First-principles data

β-ZrF4(100) with one added ZrF4 unit, reaction Zr* + 4 F* + 4 CH4(g) → Zr(CH3)4(g) + 4 HF(g) at the added Zr atom (originally bonded to 6 F), 1.54 nm² cell by RPBE//r²SCAN+rVV10 (remark: r2SCAN+rVV10 missed its lab check on which materials etch) -> ΔE_overall per atom removed 9.57 eV
YF3 bulk in Pnma, etch reaction YF3(s) + 3 CH3OH(g) → Y(OCH3)3(g) + 3 HF(g) by r²SCAN+rVV10 -> ΔE_overall per atom removed 6.59 eV
α-AlF3(01-12) at its fivefold site, reaction Al* + 3 F* + 2 NMe3(g) → Al vacancy + AlF3(NMe3)2(g) at a top Al atom (originally bonded to 5 F), 1.92 nm² cell by RPBE//r²SCAN+rVV10 (remark: not checked against measurements) -> ΔE_overall per atom removed 1.35 eV
fluorinated m-HfO2(-111), F areal density 18.3 × 10¹⁴ cm⁻², reaction Hf* + 4 F* + 4 CH3OH(g) → Hf vacancy + Hf(OCH3)4(g) + 4 HF(g) at a top Hf atom (originally bonded to already come out onto the surface, 6.3 Å from its site, and has 6 F), on a reconstructed surface, cell area 1.31 nm² by RPBE//r²SCAN+rVV10 (remark: r2SCAN+rVV10 missed its lab check on which materials etch; the surface has many rebuilt forms, and lower ones may exist; the surface is metastable, as it has a lower form) -> ΔE_overall per atom removed 3.14 eV
CoCl2(10-14) surface, reaction Co* + 2 Cl* + 2 CO(g) → Co vacancy + CoCl2(CO)2(g) at a top Co atom (originally bonded to 5 Cl), simulation cell with a 1.49 nm² cross-section parallel to the surface by RPBE//r²SCAN+rVV10 (remark: not checked against measurements; another spin state is close in energy) -> ΔE_overall per atom removed -0.79 eV
bulk GaF3 in R-3c, etch reaction GaF3(s) + 2 NH3(g) → GaF3(NH3)2(g) by RPBE//r²SCAN+rVV10 (remark: only r2SCAN+rVV10 has a lab check's verdict) -> ΔE_overall per atom removed -0.79 eV
amorphous HfO2 with 6.7×10¹⁴ F atoms/cm², reaction Hf* + 4 F* + 2 HNMe2(g) → Hf vacancy + HfF2(NMe2)2(g) + 2 HF(g) at a top Hf atom (originally bonded to 5 F and 1 O), simulation cell with a 1.19 nm² cross-section parallel to the surface by HSE06-D3(BJ)//r²SCAN+rVV10 (remark: r2SCAN+rVV10 missed its lab check on which materials etch; one patch of a glass that a learned potential made; the surface is metastable, as it has a lower form) -> ΔE_overall per atom removed 6.12 eV
MgO(100) at zero adsorbate coverage, reaction Mg* + 2 CH3COOH(g) → Mg vacancy holding 2 H + Mg(CH3COO)2(g) at a top Mg atom (originally bonded to 5 O), simulation cell with a 1.41 nm² cross-section parallel to the surface by ωB97M-V//r²SCAN+rVV10 (remark: r2SCAN+rVV10 missed its lab check on which materials etch) -> ΔE_overall per atom removed 0.61 eV
NiCl2(10-14), reaction Ni* + 2 Cl* + CH3SH(g) → Ni vacancy + NiCl(SCH3)(g) + HCl(g) at a top Ni atom (originally bonded to 5 Cl), 1.44 nm² cell by rev-vdW-DF2//r²SCAN+rVV10 (remark: r2SCAN+rVV10 missed its lab check on which materials etch) -> ΔE_overall per atom removed 2.95 eV
bare β-Ga2O3(010), reaction Ga* + 3 HCl(g) + 2 PMe3(g) → Ga vacancy holding 3 H + GaCl3(PMe3)2(g) at a top Ga atom (originally bonded to 3 O), 1.37 nm² cell by HSE06-D3(BJ)//r²SCAN+rVV10 (remark: not checked against measurements; the surface is metastable, as it has a lower form) -> ΔE_overall per atom removed -6.43 eV
InF3(01-12), reaction In* + 3 F* + 3 Hacac(g) → In vacancy + In(acac)3(g) + 3 HF(g) at a top In atom (originally bonded to 6 F), 1.17 nm² cell by ωB97M-V//r²SCAN+rVV10 (remark: r2SCAN+rVV10 missed its lab check on which materials etch) -> ΔE_overall per atom removed 3.08 eV
HfF4(100) surface, reaction Hf* + 4 F* + Al(CH3)3(g) → Hf vacancy + HfF3(CH3)(g) + AlF(CH3)2(g) at a top Hf atom (originally bonded to 6 F), simulation cell with a 1.52 nm² cross-section parallel to the surface by r²SCAN+rVV10 (remark: this method missed its lab check on which materials etch) -> ΔE_overall per atom removed 3.75 eV